Calculated properties

TiN (Fm3̄m, #225), (100) cleavage through a layer of substitutional C on N sites, C coverage 2.79 nm⁻², i.e. 1 per 4 surface primitive cells, neutral supercell, 2.12 Å interplanar spacing at the cut, both fracture faces terminated by Ti and N | RPBE on rescaled r2SCAN geometries (remark: not checked against measurements) | change in the rigid work of separation per C atom (from the pure crystal's) 0.31 eV | peak traction (in rigid separation, estimated at r2SCAN's peak opening) 27.6 GPa | relative change in the peak traction (from the pure crystal's, estimated at r2SCAN's peak opening) 2.6 %